Calculated properties

formula  symmetry  theory  average volume per atom [Å³/atom]
tetragonal Pd1 Zn2 Zr3  P4mm  DFT (LDA)  17.5